DFT-PBEsol run on ZrCu2Zn (Fm-3m) finished: c44 = 64.57 GPa, VRH Poisson's ratio = 0.350, longitudinal wave speed cL in a polycrystal = 4.946 km s⁻¹, transverse wave speed cT in a polycrystalline solid = 2.377 km s⁻¹, Debye temperature from elastic constants = 327.1 K
PW91 run on wurtzite cadmium(II) sulfide (P6_3mc), at p = 6 GPa finished: hole effective mass (harmonic mean over directions) = 0.356 mₑ [experiment: CdS (P63mc) at ambient pressure: hole mass = 0.8 m_e (300 K)]